Computed values

We ran r²SCAN on LaYPd4Ga2 (P-6m2) and found that its n(Pd 4d) per atom summed over filled states is 9.3, its occupied Pd 4d band centre relative to EF is -3.43 eV, its n(Ga 4s) per atom summed over filled states is 1.2, its occupied Ga 4s band centre relative to EF is -6.80 eV, its n(Ga 4p) per atom summed over filled states is 2.2 and its occupied Ga 4p band centre relative to EF is -2.90 eV.
When LaCrSnO6 (P-31c) is calculated with r2SCAN+U, the n(Sn 5s) per atom summed over filled states is 0.6, the normalized first moment of the occupied Sn 5s projected density of states about the VBM is -6.25 eV, the n(Sn 5p) per atom summed over filled states is 0.8, the normalized first moment of the occupied Sn 5p projected density of states about the VBM is -4.08 eV, the n(O 2p) per atom summed over filled states is 4.8 and the normalized first moment of the occupied O 2p projected density of states about the VBM is -2.53 eV.
We ran r2SCAN+rVV10 on Ag3TeI (R3) and found that its n(I 5p) per atom summed over filled states is 5.4 and its normalized first moment of the occupied I 5p projected density of states about the VBM is -2.84 eV.
When CsAg2TaTe4 (Ama2) is calculated with r2SCAN+rVV10, the n(Cs 5p) per atom summed over filled states is 6.0, the normalized first moment of the occupied Cs 5p projected density of states about the VBM is -8.72 eV, the n(Ag 4d) per atom summed over filled states is 9.8, the normalized first moment of the occupied Ag 4d projected density of states about the VBM is -4.32 eV, the n(Ta 5d) per atom summed over filled states is 4.0 and the normalized first moment of the occupied Ta 5d projected density of states about the VBM is -2.47 eV.
When Ti6PdBi2 (P-62m) is calculated with r²SCAN, the n(Bi 6p) per atom summed over filled states is 3.8 and the occupied Bi 6p band centre relative to EF is -3.83 eV.
We ran r²SCAN on Zr6MnBi2 (P-62m) and found that its n(Zr 4d) per atom summed over filled states is 3.1, its occupied Zr 4d band centre relative to EF is -1.59 eV, its n(Mn 3d) per atom summed over filled states is 5.7, its occupied Mn 3d band centre relative to EF is -2.58 eV, its n(Bi 6s) per atom summed over filled states is 1.6 and its occupied Bi 6s band centre relative to EF is -11.75 eV.
When Y4MnIn (C2/m) is calculated with r²SCAN, the n(Y 4d) per atom summed over filled states is 2.1, the occupied Y 4d band centre relative to EF is -1.22 eV, the n(Mn 3d) per atom summed over filled states is 5.6, the occupied Mn 3d band centre relative to EF is -2.77 eV, the n(In 5s) per atom summed over filled states is 1.2 and the occupied In 5s band centre relative to EF is -5.61 eV.
We ran r²SCAN on YScSi2 (Amm2) and found that its n(Y 4d) per atom summed over filled states is 2.3, its occupied Y 4d band centre relative to EF is -2.35 eV, its n(Sc 3d) per atom summed over filled states is 1.9, its occupied Sc 3d band centre relative to EF is -1.66 eV, its n(Si 3p) per atom summed over filled states is 3.0 and its occupied Si 3p band centre relative to EF is -3.18 eV.